Computed values

r2SCAN meta-GGA predicts that monoclinic Cu$_{2}$NiY$_{8}$ (C2/m, No. 12) has a formation energy of -0.11 eV/atom.
r2SCAN meta-GGA predicts that La2Ni3RhSi4 (P-4m2) has a formation energy of -0.86 eV/atom.
r2SCAN meta-GGA gives eta-carbide CFe$_{6}$Mo$_{6}$ a formation energy of 0.04 eV/atom.
r2SCAN meta-GGA gives monoclinic Dy$_{2}$Li$_{3}$S$_{6}$Tb (C2/m, No. 12) a formation energy of -2.12 eV/atom.
r²SCAN+U+rVV10 gives LiTlMoCl6 (C2) a formation energy of -1.31 eV/atom.
r2SCAN meta-GGA predicts that orthorhombic InLa (Pmma, No. 51) has a formation energy of -0.65 eV/atom.
r²SCAN+rVV10 predicts that RbKAu4As2 (I-4, #82) has a formation energy of -0.27 eV/atom.
r2SCAN meta-GGA gives orthorhombic Ag$_{3}$Mg$_{3}$Zn$_{2}$ (Immm, No. 71) a formation energy of -0.14 eV/atom.
r2SCAN meta-GGA predicts that hexagonal Ir$_{6}$MnNb (P$\bar{6}$m2, No. 187) has a formation energy of -0.42 eV/atom.
r2SCAN meta-GGA gives orthorhombic Ag$_{9}$Cu (Pmmm, No. 47) a formation energy of 0.04 eV/atom.
r2SCAN meta-GGA gives orthorhombic FeGe$_{3}$Zr (Pbcm, No. 57) a formation energy of -0.33 eV/atom.
r2SCAN meta-GGA gives monoclinic AlAs$_{3}$O$_{9}$ (Cc, No. 9) a formation energy of -1.63 eV/atom.
r²SCAN+rVV10 predicts that K2NdPmTe4 (P2/m) has a formation energy of -1.67 eV/atom.
r2SCAN meta-GGA gives Ti6CO2N3 (C2/m) a formation energy of -2.08 eV/atom.
r2SCAN meta-GGA predicts that monoclinic Ni$_{2}$Sb$_{2}$ScY (Pm, No. 6) has a formation energy of -0.97 eV/atom.
r2SCAN meta-GGA gives monoclinic Ag$_{5}$PdSe$_{5}$ (C2/m, No. 12) a formation energy of -0.12 eV/atom.
r2SCAN meta-GGA gives tetragonal Dy$_{4}$O$_{7}$S$_{3}$Si$_{2}$ (I4$_{1}$/amd, No. 141) a formation energy of -3.19 eV/atom.
r2SCAN meta-GGA gives orthorhombic Cu$_{2}$LaZn$_{5}$ (Immm, No. 71) a formation energy of -0.23 eV/atom.
r2SCAN meta-GGA gives Sr4AuZn3 (Pmm2) a formation energy of -0.36 eV/atom.
r2SCAN meta-GGA predicts that orthorhombic FrLa$_{2}$LiO$_{4}$ (Cmcm, No. 63) has a formation energy of -2.90 eV/atom.
r²SCAN+rVV10 gives monoclinic Cl$_{6}$ReTl (C2/c, No. 15) a formation energy of -1.00 eV/atom.
r2SCAN meta-GGA predicts that Ca8Zn2P (C2/m) has a formation energy of -0.34 eV/atom.
r2SCAN meta-GGA gives tetragonal MnNi$_{4}$Zn$_{5}$ (P4/mmm, No. 123) a formation energy of -0.21 eV/atom.
r2SCAN meta-GGA gives monoclinic SiP2O7 (P21/c) a formation energy of -2.51 eV/atom.
r2SCAN meta-GGA gives tetragonal AlHf$_{3}$Mn$_{2}$ (P4/mmm, No. 123) a formation energy of -0.15 eV/atom.
r2SCAN meta-GGA predicts that monoclinic Ca$_{3}$Sr$_{4}$Zn$_{2}$ (C2/m, No. 12) has a formation energy of -0.07 eV/atom.
r2SCAN meta-GGA predicts that hexagonal Ga$_{3}$IrLa$_{3}$Pt$_{2}$ (P$\bar{6}$2m, No. 189) has a formation energy of -1.03 eV/atom.
r²SCAN+rVV10 gives InGa2NpCl6 (R3) a formation energy of -1.44 eV/atom.
r2SCAN meta-GGA predicts that monoclinic Cu$_{3}$TiZn$_{9}$ (C2/m, No. 12) has a formation energy of -0.12 eV/atom.
r²SCAN+rVV10 gives triclinic C$_{14}$H$_{24}$N$_{2}$O$_{16}$S$_{2}$ (P$\bar{1}$, No. 2) a formation energy of -0.69 eV/atom.
r2SCAN meta-GGA gives tetragonal Au$_{4}$Sb (I4/m, No. 87) a formation energy of 0.09 eV/atom.
r2SCAN meta-GGA gives monoclinic InLa$_{3}$Mg (C2/m, No. 12) a formation energy of -0.28 eV/atom.